DFT results

According to B3LYP, Si5Ge3 (space group P-43m) (remark: doubtful: it includes the strain energy of another functional's geometry) has a mixing enthalpy (reference states: Ge and Si, both in space group Fd-3m) of 15.45 meV atom⁻¹.